DFT results

Task: estimate the LDA result for Sc6Ge2PS3 (P-1).
Answer: density of states N(E) averaged over approximately E_F ± 0.4 eV 0.275 states/eV per atom

Task: estimate the PBEsol result for Pt at the Pd position (Pt(Pd)) in MoSi2-type Ti2Pd (1 in every 9 substituted).
Answer: density of states N(E) averaged over approximately E_F ± 0.4 eV 0.757 states/eV per atom

Task: estimate the vdW-DF2 result for Ga2Al4N5P (P3m1).
Answer: density of states N(E) averaged over approximately E_F ± 0.4 eV 0.044 states/eV per atom

Q: What does r2SCAN+D4 give for In3AlN3P (P3m1)?
A: The density of states N(E) averaged over approximately E_F ± 0.4 eV is 0.079 states/eV per atom.

Task: estimate the PBEsol result for yttrium hexaboride (YB6) (Pm-3m).
Answer: density of states N(E) averaged over approximately E_F ± 0.4 eV 0.120 states/eV per atom

Q: What does HSE06 give for Y3Cu2Ga7 (R-3m)?
A: The density of states N(E) averaged over approximately E_F ± 0.4 eV is 0.276 states/eV per atom.

Task: estimate the N12 result for Y5GaSe4 (I4/m).
Answer: density of states N(E) averaged over approximately E_F ± 0.4 eV 0.348 states/eV per atom

Task: estimate the HSE06 result for In at the Al position (In(Al)) in Ti3AlB4 (Pmmm) (1 in every 4 substituted).
Answer: density of states N(E) averaged over approximately E_F ± 0.4 eV 0.315 states/eV per atom

Task: estimate the r2SCAN+rVV10 result for a neutral Ta monovacancy (V(Ta)) in Ba3ScTa2O9 (P-3m1) (periodic cell with 30 atoms).
Answer: density of states N(E) averaged over approximately E_F ± 0.4 eV 0.621 states/eV per atom

Q: What does PBEsol give for a neutral H interstitial in Ca2Zn3InGa4 (P-4m2) (30-atom cell) (remark: doubtful: it relaxed to a cell whose proportions differ from the given one's by over 8%)?
A: The density of states N(E) averaged over approximately E_F ± 0.4 eV is 0.281 states/eV per atom.

Q: What does r²SCAN give for Y substituting for Sc (next to 1 As, 3 P and 2 S) in Sc6As2P3S (P-1) (1 in 18)?
A: The density of states N(E) averaged over approximately E_F ± 0.4 eV is 0.195 states/eV per atom.

Task: estimate the PBEsol result for a neutral Au-on-Rh antisite in Y3Rh2AuIn3 (P31m) (27-atom cell).
Answer: density of states N(E) averaged over approximately E_F ± 0.4 eV 0.613 states/eV per atom

Task: estimate the optB88-vdW result for Br at the Se position (Br(Se)) (site 2 of 5) in Hf5S3Se5Te2 (P3m1) (1 in every 15 substituted).
Answer: density of states N(E) averaged over approximately E_F ± 0.4 eV 0.237 states/eV per atom

Task: estimate the r2SCAN+rVV10 result for Mn at the Ni position (Mn(Ni)) (6-fold site) in BaCaNi4Ge2 (P-6m2) (1 in every 16 substituted).
Answer: density of states N(E) averaged over approximately E_F ± 0.4 eV 0.589 states/eV per atom, spin polarization near the Fermi level -2.38 %, total magnetic moment per cell 4.913 μ_B and largest on-site spin moment 3.785 μ_B

Task: estimate the r²SCAN result for Cu substituting for Ir in Sc3Ir3Ge2Si (P31m) (1 in 9).
Answer: density of states N(E) averaged over approximately E_F ± 0.4 eV 0.348 states/eV per atom

Q: What does LDA give for Co3Cu3Al8 (P-1)?
A: The density of states N(E) averaged over approximately E_F ± 0.4 eV is 0.372 states/eV per atom.

Q: What does PBEsol give for neutral antisite Ir on the Nb sublattice (Ir(Nb)) (site 1 of 2) in Nb2Mo4IrAl (Pm) (periodic cell with 32 atoms)?
A: The density of states N(E) averaged over approximately E_F ± 0.4 eV is 0.892 states/eV per atom.

Q: What does r2SCAN+rVV10 give for Si at the Ni position (Si(Ni)) in Zr3NiO (Cmcm) (1 in every 6 substituted)?
A: The density of states N(E) averaged over approximately E_F ± 0.4 eV is 0.669 states/eV per atom.

Q: What does r2SCAN+rVV10 give for Na at the Fe position (Na(Fe)) (next to 4 Fe and 4 Ge) in Fe3Ge (Fm-3m) (1 in every 24 substituted)?
A: The density of states N(E) averaged over approximately E_F ± 0.4 eV is 0.649 states/eV per atom, the spin polarization near the Fermi level is -47.87 %, the total magnetic moment per cell is 56.36 μ_B and the largest on-site spin moment is 2.765 μ_B.

Q: What does HSE06 give for neutral antisite Ta on the Ga sublattice (Ta(Ga)) in TaPt6Ga (P4/mmm) (periodic cell with 32 atoms)?
A: The density of states N(E) averaged over approximately E_F ± 0.4 eV is 0.346 states/eV per atom.

Task: estimate the r2SCAN+SOC result for Ta at the Zr position (Ta(Zr)) (site 1 of 2) in ScHfZr6 (P-6m2) (1 in every 18 substituted).
Answer: density of states N(E) averaged over approximately E_F ± 0.4 eV 0.867 states/eV per atom

Q: What does MS-PBEl give for CoNi2InSb (P-6m2)?
A: The density of states N(E) averaged over approximately E_F ± 0.4 eV is 0.772 states/eV per atom.

Q: What does rVV10 give for a neutral Se vacancy (site 5 of 6) in PdZrMoSe6 (Cm) (27-atom cell)?
A: The density of states N(E) averaged over approximately E_F ± 0.4 eV is 0.381 states/eV per atom.

Q: What does r²SCAN give for Ta at the Ti position (Ta(Ti)) in titanium disilicide (TiSi2) (P3_212) (1 in every 9 substituted)?
A: The density of states N(E) averaged over approximately E_F ± 0.4 eV is 0.354 states/eV per atom.

Q: What does HISS give for Al at the Mg position (Al(Mg)) in MgIn7 (Fm-3m) (1 in every 4 substituted) (remark: doubtful)?
A: The density of states N(E) averaged over approximately E_F ± 0.4 eV is 0.467 states/eV per atom.

Task: estimate the r2SCAN+SOC result for Hf3NbAl2 (P-3m1).
Answer: density of states N(E) averaged over approximately E_F ± 0.4 eV 0.754 states/eV per atom

Q: What does r²SCAN give for Cd substituting for Sb in Ca4InSb (P4/mmm) (1 in 4)?
A: The density of states N(E) averaged over approximately E_F ± 0.4 eV is 0.522 states/eV per atom.

Task: estimate the r²SCAN result for ZrTa3Ir4Si4 (Pm).
Answer: density of states N(E) averaged over approximately E_F ± 0.4 eV 0.382 states/eV per atom

Q: What does revTPSS give for A15 triniobium germanide?
A: The density of states N(E) averaged over approximately E_F ± 0.4 eV is 1.099 states/eV per atom.

Task: estimate the r²SCAN result for Y4As2PSb (Cmmm).
Answer: density of states N(E) averaged over approximately E_F ± 0.4 eV 0.107 states/eV per atom and E_mix (ref. Y4As3Sb and Y4P3Sb, both Cmmm) -7.832 meV per atom

Task: estimate the PBEsol result for C substituting for N (site 2 of 7) in Cr2Ti3Hf2N7 (R3m) (14.3% C).
Answer: density of states N(E) averaged over approximately E_F ± 0.4 eV 0.418 states/eV per atom, spin polarization near the Fermi level 14.07 %, total magnetic moment per cell 4.184 μ_B and largest on-site spin moment 2.091 μ_B

Task: estimate the HSE06 result for a neutral Pd monovacancy (V(Pd)) (site 2 of 3) in Nb2RuPd5 (Pbam) (periodic cell with 32 atoms).
Answer: density of states N(E) averaged over approximately E_F ± 0.4 eV 0.441 states/eV per atom